Calculated properties

1. rhombohedral Sb (space group R-3m), (0001) slab, 11.1 Å film: DFT (PBE) surface energy γ 0.2 J/m²